Computed values

tetragonal SnSrO₃
functional: derived from HSE06, and from the study of doping limits (r²SCAN, against HSE06's band edges)
width of the Fermi-level window between the doping limits: 3.41 eV

Li₄GeTeSe₃ [Pmn2₁, #31]
functional: derived from HSE06, and from the study of doping limits (r²SCAN+rVV10, against HSE06's band edges)
width of the Fermi-level window between the doping limits: 1.16 eV

HgSrS₂ [Pnma, #62]
functional: derived from HSE06, and from the study of doping limits (r²SCAN, against HSE06's band edges)
width of the Fermi-level window between the doping limits: 1.99 eV

MgHg4Te5 [I-4m2]
functional: derived from HSE06, and from the study of doping limits (r²SCAN+rVV10, against HSE06's band edges)
width of the Fermi-level window between the doping limits: 1.03 eV

Zn₄O₃S [I4̄2m, #121]
functional: derived from HSE06, and from the study of doping limits (r²SCAN, against HSE06's band edges)
width of the Fermi-level window between the doping limits: 3.13 eV

Tb7Cu3Te12 [P1]
functional: derived from HSE06, and from the study of doping limits (r²SCAN+rVV10, against HSE06's band edges)
width of the Fermi-level window between the doping limits: 0.32 eV

In₆Mg₆Li₆Te₁₇Se [P1, #1]
functional: derived from HSE06, and from the study of doping limits (r²SCAN, against HSE06's band edges)
width of the Fermi-level window between the doping limits: 0.62 eV

AgCsTe [Pmma, #51]
functional: derived from HSE06, and from the study of doping limits (r²SCAN, against HSE06's band edges)
width of the Fermi-level window between the doping limits: 1.35 eV

AgYTe₂ [P4̄2₁m, #113]
functional: derived from HSE06, and from the study of doping limits (r²SCAN+rVV10, against HSE06's band edges)
width of the Fermi-level window between the doping limits: 0.98 eV

AlCuSi₂TeS₅ [P2, #3]
functional: derived from HSE06, and from the study of doping limits (r²SCAN, against HSE06's band edges)
width of the Fermi-level window between the doping limits: 0.67 eV

MoGa₂O₆ [P4₂/mnm, #136]
functional: derived from HSE06, and from the study of doping limits (r²SCAN, against HSE06's band edges)
width of the Fermi-level window between the doping limits: 0.62 eV

defect chalcopyrite Al₂ZnTe₄
functional: derived from HSE06, and from the study of doping limits (r²SCAN+rVV10, against HSE06's band edges)
width of the Fermi-level window between the doping limits: 1.37 eV

BaGeN₂ [I4̄2d, #122]
functional: derived from HSE06+D3, and from the study of doping limits (r²SCAN, against HSE06's band edges)
width of the Fermi-level window between the doping limits: 1.21 eV

ZnLi₂SiTe₂Se₂ [Pc, #7]
functional: derived from HSE06, and from the study of doping limits (r²SCAN+rVV10, against HSE06's band edges)
width of the Fermi-level window between the doping limits: 0.62 eV

LaSb₃S₆ [P2₁/c, #14]
functional: derived from HSE06, and from the study of doping limits (r²SCAN, against HSE06's band edges)
width of the Fermi-level window between the doping limits: 0.76 eV

Cd₂Li₂S₃ [R3̄m, #166]
functional: derived from HSE06+D3, and from the study of doping limits (r²SCAN, against HSE06's band edges)
width of the Fermi-level window between the doping limits: 1.65 eV

Al₄HgMg₃Se₁₀ [C2, #5]
functional: derived from HSE06, and from the study of doping limits (r²SCAN, against HSE06's band edges)
width of the Fermi-level window between the doping limits: 0.89 eV

beta-Ga₂Se₃ [Cc, #9]
functional: derived from HSE06, and from the study of doping limits (r²SCAN+rVV10, against HSE06's band edges)
width of the Fermi-level window between the doping limits: 2.13 eV

MgGaAlTe2Se2 [C2]
functional: derived from HSE06, and from the study of doping limits (r²SCAN+rVV10, against HSE06's band edges)
width of the Fermi-level window between the doping limits: 0.85 eV

ZnSc4In2SnS12 [P21]
functional: derived from HSE06, and from the study of doping limits (r²SCAN, against HSE06's band edges)
width of the Fermi-level window between the doping limits: 0.57 eV

In₄HgAs₄Se [R3m, #160]
functional: derived from HSE06, and from the study of doping limits (r²SCAN+rVV10, against HSE06's band edges)
width of the Fermi-level window between the doping limits: 0.23 eV

AlZn₂AgTeS₃ [Pmn2₁, #31]
functional: derived from HSE06, and from the study of doping limits (r²SCAN, against HSE06's band edges)
width of the Fermi-level window between the doping limits: 0.92 eV

Mg₃Na₆Si₄Se₁₂ [P2, #3]
functional: derived from HSE06, and from the study of doping limits (r²SCAN+rVV10, against HSE06's band edges)
width of the Fermi-level window between the doping limits: 0.50 eV

ZnGa2TeS3 [P1]
functional: derived from HSE06, and from the study of doping limits (r²SCAN, against HSE06's band edges)
width of the Fermi-level window between the doping limits: 0.97 eV